GeSe (amorphous), reaction Ge-Ge + H2 → Ge-H + H-Ge of one molecule with one Ge-Ge bond, at one 2.7 Å bond picked for a low transition state, with the attacked Ge bonded to 3 Se and 1 Ge, and the leaving Ge to 2 Se and 2 Ge at angles of 101°, 113° and 127° to the bond by r²SCAN+rVV10 (remark: a learned potential made the glass; other bonds change too) -> zero-point vibrational energy correction for the pre-reactive complex with respect to the separated molecule and glass 0.11 eV, zero-point energy (ZPE) contribution to the transition state energy, referenced to the isolated molecule and the empty glass 0.07 eV, ZPE correction to the reaction energy (from the gas-phase molecule and pristine glass) 0.12 eV